Simulation summary

We ran r2SCAN meta-GGA on an O atom (bonded to 2 Ga and 1 Zn; 3.89 Å from the defect) at an O vacancy (charge 0; the missing O was bonded to 1 In, 1 Ga and 1 Zn; nearest metals In at 1.5 Å, Zn at 1.7 Å, Ga at 2.7 Å, Zn at 2.9 Å and Zn at 3.5 Å) in low-density amorphous InGaZnO4 (4.75 g/cm³) (remark: not checked against measurements; a learned potential made the glass; includes a lasting rearrangement of the glass; with the core hole its sign may differ) and found that its initial-state O 1s binding-energy shift (relative to its element's mean in the defect-free film) is -0.11 eV and its initial-state O 1s binding-energy shift (relative to the same atom without the defect) is -0.20 eV.